{"formula": "SrIr₂Si₂", "sg": "I4/mmm", "case": "-3% [100] uniaxial strain", "xc": "r²SCAN", "lattice constant c [Å]": 10.58, "ρ [g/cm3]": 9.907, "nearest-neighbor distance averaged over all atoms [Å]": 2.536, "smallest first-neighbour distance of iridium [Å]": 2.364, "longest center-to-vertex distance in the Ir coordination polyhedron [Å]": 2.414, "avg. transverse strain εT [%]": 0.984}
{"formula": "LuInOSe₂", "sg": "P4/nmm", "xc": "r²SCAN", "remark": "doubtful", "hole effective mass (harmonic mean over directions) [m_0]": 0.822}
{"formula": "Cs3RbSe2", "sg": "P-4m2", "case": "on the lattice of Cs3RbS2", "xc": "HSE06", "calculated min. direct gap [eV]": 2.815}
{"formula": "CaTiIrAl", "sg": "P4̄2m", "xc": "PET-OMAD-S (machine-learned potential)", "E_f [eV atom⁻¹]": -0.32}
{"formula": "Hf₂IrPtCu₂Al₂", "sg": "P4̄m2", "xc": "r²SCAN", "mean atomic volume [Å3/atom]": 15.4}
{"formula": "CaGeS₂O₈", "sg": "R3̄m", "xc": "HSE06", "mean atomic volume [Å3/atom]": 12.5}
{"formula": "MnTiVO₄", "sg": "Cm", "xc": "GGA-PBEsol", "a-axis length [Å]": 10.36, "cell length b [Å]": 2.926, "lattice constant c [Å]": 5.316, "ρ [g/cm3]": 5.066, "nearest-neighbor distance averaged over all atoms [Å]": 1.982, "cell angle beta (conventional cell) [deg]": 117.6}
{"formula": "LiCu₃ZrTe₄", "sg": "P4̄3m", "case": "shear strain of +2.4% between the [001] and [110] directions", "xc": "HSE03", "calculated min. direct gap [eV]": 2.440, "optical transition energy (median) [eV]": 4.837}